PBE0-D3(BJ)//ωB97X-D3(BJ) run on the gas-phase dissociative electron attachment e⁻ + MoBr2(CO)3 → MoBr2(CO)2⁻ + CO (remark: not checked against measurements; a ground state's spin is unsure) finished: thermochemical threshold energy at 0 K = -1.81 eV
PBE0-D3(BJ)//ωB97X-D3(BJ) run on gas-phase dissociative electron attachment e⁻ + SiH3Et → SiH3 + C2H5⁻ (remark: not checked against measurements) finished: thermochemical threshold energy at 0 K = 3.81 eV
CCSD(T)//ωB97X-D3(BJ) run on electron-impact cracking of VOF3 gas to VF3⁺ + O + 2e⁻ (remark: not checked against measurements; some of this molecule's thresholds have a large triples correction) finished: thermochemical threshold energy at 0 K = 16.08 eV
ωB97M-V//ωB97X-D3(BJ) run on reaction IrCl(CO)3(g) + e⁻ → IrCl(CO)2⁻(g) + CO(g) (remark: not checked against measurements) finished: thermochemical threshold energy at 0 K = -0.56 eV
B2GP-PLYP-D3(BJ)//ωB97X-D3(BJ) run on the gas-phase ion-pair formation e⁻ + BCl2(OSiH3) → BCl(OSiH3)⁺ + Cl⁻ + e⁻ (remark: not checked against measurements) finished: thermochemical threshold energy at 0 K = 7.88 eV
PBE0-D3(BJ)//ωB97X-D3(BJ) run on dissociative attachment process e + ReF4 → F⁻ + ReF3 in the gas phase (remark: not checked against measurements) finished: thermochemical threshold energy at 0 K = 1.45 eV
B2GP-PLYP-D3(BJ)//ωB97X-D3(BJ) run on gas-phase dissociative ionization e⁻ + Ga(SiMe3)Cl2 → Ga(SiMe3)Cl + Cl⁺ + 2 e⁻ (remark: not checked against measurements) finished: thermochemical threshold energy at 0 K = 17.19 eV
PBE0-D3(BJ)//ωB97X-D3(BJ) run on gas-phase dissociative ionization e⁻ + Hnacnac → CH3NC(CH3)CHCCH3 + NHMe⁺ (rearranged) + 2 e⁻, parent molecule: N,N'-dimethyl-2,4-pentanediimine (enamine) finished: thermochemical threshold energy at 0 K = 10.49 eV
B2GP-PLYP-D3(BJ)//ωB97X-D3(BJ) run on the gas-phase dissociative electron attachment e⁻ + ReO2(NH2) → ReO(NH2)⁻ + O (remark: not checked against measurements; a ground state's spin is unsure) finished: thermochemical threshold energy at 0 K = 6.02 eV
ωB97M-V//ωB97X-D3(BJ) run on the gas-phase dissociative electron attachment e⁻ + TeOBr2 → TeBr2⁻ + O (remark: not checked against measurements) finished: thermochemical threshold energy at 0 K = 0.68 eV
B2GP-PLYP-D3(BJ)//ωB97X-D3(BJ) run on the gas-phase dissociative ionization e⁻ + In(allyl)Me2 → InMe2 + allyl⁺ + 2 e⁻ (remark: not checked against measurements) finished: thermochemical threshold energy at 0 K = 10.06 eV
ωB97M-V//ωB97X-D3(BJ) run on dissociative attachment process e + SiF2(OH)2 → F⁻ + SiF(OH)2 in the gas phase (remark: not checked against measurements) finished: thermochemical threshold energy at 0 K = 3.73 eV
PBE0-D3(BJ)//ωB97X-D3(BJ) run on electron-impact cracking of SnO(OH)2 gas to Sn(OH)2⁺ + O + 2e⁻ (remark: not checked against measurements) finished: thermochemical threshold energy at 0 K = 11.64 eV
r2SCAN-D4//ωB97X-D3(BJ) run on dissociative attachment process e + IrH2 → H⁻ + IrH in the gas phase (remark: not checked against measurements) finished: thermochemical threshold energy at 0 K = 2.44 eV
ωB97M-V//ωB97X-D3(BJ) run on the gas-phase ion-pair formation e⁻ + ZnMe(nBu) → Zn(nBu)⁺ + CH3⁻ + e⁻ (remark: not checked against measurements) finished: thermochemical threshold energy at 0 K = 9.84 eV
r2SCAN-D4//ωB97X-D3(BJ) run on gas-phase dissociative electron attachment e⁻ + Y(iPr-fmd) → Y + iPr-fmd⁻, iPr-fmd: N,N'-diisopropylformamidinato (remark: not checked against measurements; an atom's spin-orbit lowering may be too small) finished: thermochemical threshold energy at 0 K = 2.45 eV